First-principles data

BaAg2O2 (P-3m1) by DFT-PBE -> unit-cell parameter a 4.000 Å, lattice constant c 6.521 Å, density 7.077 g cm⁻³, average nearest-neighbor distance 2.562 Å
MnCoNi2 (Pmmm) by SevenNet-0 (machine-learned potential) -> mean atomic volume 11.1 Å3/atom
Ba3TaTi2O9 (P4/mmm), -2% biaxial strain in the (001) plane by DFT-r2SCAN -> mean atomic volume 12.9 Å3/atom
Nd2AlGaO6 (R-3), (0001)-plane biaxial strain: -1.5% by DFT-PBEsol -> unit-cell parameter a 5.311 Å, lattice constant c 13.09 Å, density 7.495 g cm⁻³, average nearest-neighbor distance 1.973 Å, shortest O–X distance (X in the first shell) 1.874 Å, longest O bond length in the first coordination shell 1.945 Å
GaS, sheet by DFT-r2SCAN (remark: without LO-TO splitting) -> highest phonon wavenumber at q = 0 (without LO–TO splitting) 374 cm-1
LiMgZnMn3O8 (R3m), (0001)-plane biaxial strain: -1.5% by DFT-PBEsol -> density of states within about 0.4 eV of the Fermi energy 0.213 states/eV per atom, degree of spin polarisation around EF -88.57 %, largest local magnetic moment (spin contribution) 2.182 Bohr magnetons, E_strained − E_unstrained 4.903 meV per atom, mean in-plane normal stress in the tension-positive convention -5.043 GPa
Pb5STe4 (I4/mmm) by DFT-PBE -> mean atomic volume 33.9 Å3/atom
SnSiGe2 (I-42d), (001)-plane biaxial strain: -3% by HSE06@PBE -> calculated min. direct gap 1.150 eV
Al4P3As (R3m) by DFT-PBEsol -> directionally averaged hole effective mass (harmonic mean) 0.384 m0
BiSbSe2Te, two-dimensional crystal, biaxial in-plane strain ε = +0.75% by rSCAN -> EA 4.77 eV
PbSnSeTe (R3m), -3.6% biaxial strain in the (0001) plane, other dimensions held by DFT (LDA) (remark: without LO-TO splitting) -> highest phonon wavenumber at q = 0 (without LO–TO splitting) 138 cm-1
PbSi3Ge4 (P3m1), (0001)-plane biaxial strain: -3% by DFT-PBEsol -> out-of-plane strain normal to (0001) 2.051 %
Nd2AgGa (P4/mmm), under an applied pressure of 6 GPa by DFT-PBEsol -> mean atomic volume 22.1 Å3/atom
ZnSnO2 (P4mm) by PBE+D3(BJ) -> mean atomic volume 16.7 Å3/atom
SnGe4Te5 (Cm), (001)-plane biaxial strain: +1.2% by DFT-PBE (remark: doubtful) -> directionally averaged hole effective mass (harmonic mean) 0.109 m0
Sr4PtO6 (R-3c) by HSE06@PBE -> calculated min. direct gap 3.956 eV